Zn$_{3}$Cd$_{3}$SeTe$_{5}$ [P2/m, No. 10] / PET-OMAD-S (machine-learned potential) / VRH shear modulus G: 22.75 GPa / E$_{Hill}$: 60.14 GPa / isotropic Poisson ratio (VRH): 0.322 / longitudinal sound velocity v$_{l}$ (polycrystalline): 3.471 km/s / polycrystalline transverse sound velocity: 1.780 km/s / θ$_{D}$ from the mean sound velocity: 205.5 K
NaKCsP [P$\bar{3}$m1, No. 164] / r²SCAN / VRH shear modulus G: 8.52 GPa / E$_{Hill}$: 20.74 GPa / single-crystal elastic constant C11: 34.19 GPa / single-crystal elastic constant C12: 10.56 GPa / single-crystal elastic constant C13: 8.35 GPa